GGA-PBE predicts that Ba2 O9 Sr1 Ti3 (P4/mmm, #123) has a lattice constant a of 3.992 Å, a lattice constant c of 11.97 Å, a density of 5.654 g/cm³ and a mean distance to the nearest neighbour of 2.151 Å.
r²SCAN gives Al2 Mg1 O6 Pb1 (P4/mmm, #123) (at 1.5 GPa) a lattice constant a of 3.687 Å, a lattice constant c of 7.468 Å, a density of 6.240 g/cm³, a mean distance to the nearest neighbour of 1.988 Å and a mean distance from the Mg site to its 12 nearest neighbours of 2.577 Å.
GGA-PBEsol gives ordered PbS0.2Te0.8 (I4/mmm, #139) (at 3 GPa) a lattice constant a of 4.410 Å, a lattice constant c of 31.07 Å, a density of 8.675 g/cm³, a mean distance to the nearest neighbour of 3.049 Å, a shortest distance from S to its first shell of neighbours of 2.878 Å and a longest distance from S to its first shell of neighbours of 3.118 Å.
GGA-PBE gives Ge3 Sb2 Se3 Te3 (C2/m, #12) a lattice constant a of 12.99 Å, a lattice constant b of 5.959 Å, a lattice constant c of 8.358 Å, a density of 5.791 g/cm³, a mean distance to the nearest neighbour of 2.849 Å and a β of the conventional cell of 106.6 °.